Calculated properties

formula, space group, method, formation energy [eV/atom]
monoclinic Y2S2Se, No. 5, r2SCAN, -2.34